monoclinic (P21/c) Hf0.5Zr0.5O2 with uncompensated vacancies on 3.12% of the O sites, clamped to the polar phase's (001) plane at -2% biaxial strain, in its own lowest orientation, one quasi-random Hf16Zr16O62 cell
functional: r2SCAN+rVV10
remark: not checked against measurements
shortest edge of the pseudocubic cell: 4.940 Å
middle edge of the pseudocubic cell: 5.142 Å
longest edge of the pseudocubic cell: 5.324 Å

tetragonal (P42/nmc) HfO2 with Ba on 6.25% of the cation sites and compensating vacancies on 3.12% of the O sites, clamped to the polar phase's (111) plane at 0% biaxial strain, in its own lowest orientation, one quasi-random Hf30Ba2O62 cell
functional: GGA-PBEsol
remark: not checked against measurements; the tetragonal cell is distorted, and is tetragonal only on average
shortest edge of the pseudocubic cell: 5.084 Å
middle edge of the pseudocubic cell: 5.150 Å
longest edge of the pseudocubic cell: 5.177 Å

(Mg, W)-codoped t-HfO2 (P42/nmc) with dopants on 6.25% and 6.25% of cation sites, respectively, no applied stress, one SQS realization with cell contents Hf28Mg2W2O64
functional: GGA-PBEsol
remark: not checked against measurements; the tetragonal cell is distorted, and is tetragonal only on average
shortest edge of the pseudocubic cell: 5.040 Å
middle edge of the pseudocubic cell: 5.050 Å
longest edge of the pseudocubic cell: 5.218 Å

(Sr, Mo)-codoped t-HfO2 (P42/nmc) with dopants on 6.25% and 6.25% of cation sites, respectively, no applied stress, one SQS realization with cell contents Hf28Sr2Mo2O64
functional: DFT-LDA
remark: not checked against measurements; the tetragonal cell is distorted, and is tetragonal only on average
shortest edge of the pseudocubic cell: 5.049 Å
middle edge of the pseudocubic cell: 5.076 Å
longest edge of the pseudocubic cell: 5.113 Å

monoclinic (P21/c) ZrO2 with Pr on 12.5% of the cation sites and compensating vacancies on 3.12% of the O sites, stress-free, one quasi-random Zr28Pr4O62 cell
functional: DFT-LDA
remark: not checked against measurements
shortest edge of the pseudocubic cell: 5.154 Å
middle edge of the pseudocubic cell: 5.219 Å
longest edge of the pseudocubic cell: 5.286 Å

antipolar orthorhombic (Pbca) ZrO2, clamped to the polar phase's (101) plane at -2% biaxial strain, in its own lowest orientation
functional: r2SCAN+rVV10
remark: not checked against measurements
shortest edge of the pseudocubic cell: 4.960 Å
middle edge of the pseudocubic cell: 5.069 Å
longest edge of the pseudocubic cell: 5.254 Å

polar orthorhombic (Pca21) Hf0.5Zr0.5O2 with Mg on 6.25% of the cation sites and compensating vacancies on 3.12% of the O sites, clamped to the polar phase's (111) plane at 0% biaxial strain, in its own lowest orientation, one quasi-random Hf15Zr15Mg2O62 cell
functional: DFT-LDA
remark: not checked against measurements
shortest edge of the pseudocubic cell: 5.008 Å
middle edge of the pseudocubic cell: 5.016 Å
longest edge of the pseudocubic cell: 5.176 Å

antipolar o-Hf0.25Zr0.75O2 (Pbca) with 12.5% La cation substitution compensated by 3.12% vacancies on the O sublattice, no applied stress, one SQS realization with cell contents Zr21Hf7La4O62
functional: r2SCAN meta-GGA
remark: not checked against measurements
shortest edge of the pseudocubic cell: 5.103 Å
middle edge of the pseudocubic cell: 5.184 Å
longest edge of the pseudocubic cell: 5.312 Å